DFT results

Task: estimate the PBEsol result for InGa3NAs3 in Pm (+3% biaxial strain in the (010) plane).
Answer: volume 21.3 Å³ per atom

Q: What does r²SCAN give for SrPb₅Te₆ in C2/m?
A: The volume is 35.5 Å³ per atom.